At the HSE06 on r2SCAN geometries level, an O atom (bonded to 1 Ga and 2 Zn; to 1 Ga and 3 Zn without the defect; 3.54 Å from the defect) at an O vacancy (charge +2; the missing O was bonded to 1 Ga and 3 Zn; nearest metals Ga at 2.3 Å, Zn at 2.6 Å, Zn at 3.1 Å, Zn at 3.5 Å and Ga at 3.6 Å) in reduced-density amorphous InGaZnO4 (ρ = 5.53 g cm⁻³) (remark: such values missed their lab check; a learned potential made the glass) shows a ¹⁷O quadrupole coupling constant (C_Q) of -3.51 MHz.
At the ωB97M-V//PBE0-D3(BJ) level, the gas-phase reaction CuMe → Cu + Me shows a reaction enthalpy for bond cleavage at 298 K of 243.4 kJ/mol, a Gibbs free energy of reaction at 298 K and 1 bar of 209 kJ/mol, a Gibbs free energy of reaction at 500 K and 1 bar of 185 kJ/mol and a Gibbs free energy of reaction at 700 K and 1 bar of 161 kJ/mol.
According to r2SCAN+rVV10, the band of the umbrella of CH3 bonded to N (3 modes per cell) at the reacting site after the step O-H* + Hf(NEtMe)4 → O-Hf(NEtMe)3* + HNEtMe on amorphous SiO2 surface carrying 4.1 × 10¹⁴ OH/cm² (simulation cell of 1.5 nm²) (remark: such values missed their lab check in r2SCAN+rVV10; one small patch, and a learned potential made the glass; the product may have lower forms) has an intensity-weighted average harmonic wavenumber of 1442 cm^-1.
At the harmonic transition-state theory on optB88-vdW//rev-vdW-DF2 level, RuCl2(CO)* → RuCl(CO)* + Cl* on Ru(0001) (remark: the same calculation in rev-vdW-DF2 missed its lab check on barriers; the saddle is mainly another motion than the bond's breaking) shows a log10(k1/s⁻¹), forward step, T = 200 °C of 12.1, a log10(k1/s⁻¹), forward step, T = 300 °C of 12.2, a log10(k1/s⁻¹), forward step, T = 400 °C of 12.3 and a log10 of the reverse rate constant in s⁻¹ at 300 °C, per site at unit coverages of 5.5.